With ωB97X-D3(BJ), we obtain for the gas-phase ligand exchange SiCl3CH3 + Al(CH3)3 → SiCl2(CH3)2 + Al(CH3)2Cl a Si–Cl interatomic distance for the bond that reacts in the first reactant of 2.04 Å, a MBO(Si–Cl) for the reacting bond in the first reactant of 1.21, a Hirshfeld partial charge on the Si atom of the first reactant of 0.36 e, a reacting Al-C bond distance in reactant 2 of 1.96 Å, a second-reactant Mayer bond order for the Al–C bond that undergoes reaction of 1.05 and an Al Hirshfeld charge (reactant 2) of 0.59 e.